Simulation summary

Crystal & Symmetry & System & Method & Result \\
\hline
SnGeCS & No. 160 & pressurized to 4 GPa & PBE & average volume per atom 19.0 Å³ per atom \\
GeSi₂O₆ & No. 5 & - & GW (G₀W₀@PBEsol) & calculated direct gap E_g,dir 7.875 eV \\